Computed values

formula  space group  case  theory  remark  surface energy σ [J m⁻²]
tetragonal PdZrAs2(100) surface  P4/nmm  5.8 Å slab  DFT (r2SCAN)  -  1.31
AlB2P2As  I-4m2  (100) surface, 5.2 Å film  PBEsol+D3(BJ)  doubtful: it includes the strain energy of another functional's geometry  1.64
ScGaN2  Cm  (010) surface, 6.7 Å film  SG4  doubtful: it includes the strain energy of another functional's geometry  1.39
rhombohedral ZrTi2VN4(11-20) surface  R-3m  7.5 Å slab  DFT (r2SCAN)  -  2.63
LaSc2NO2  P-3m1  (11-20) surface, 6.4 Å film  DFT (r2SCAN)  -  1.92
monoclinic Sr2Ta2O7(110) surface  C2/m  5.6 Å slab  hybrid DFT (HSE06)  -  0.62
Ta4GaAlC2  P-6m2  (11-20) surface, 6.2 Å film  DFT (r2SCAN)  -  2.81
tetragonal EuAu2Ge2(100) surface  I4/mmm  4.4 Å slab  PET-OMat-S (machine-learned potential)  -  0.66
tetragonal Ag2In(001) surface  I4_1/amd  12.6 Å slab  vdW-DF2  doubtful: it includes the strain energy of another functional's geometry  0.22
monoclinic Sr2CoReO6(010) surface  P2_1/c  5.5 Å slab  DFT (r2SCAN)  not the ground state  1.01
tetragonal VSnO4(110) surface  I4_1md  6.9 Å slab  DFT (r2SCAN)  -  1.09
trigonal Cs3ClBr2(10-10) surface  P-3m1  13.0 Å slab  r²SCAN+SOC  doubtful: it includes the strain energy of another functional's geometry  0.27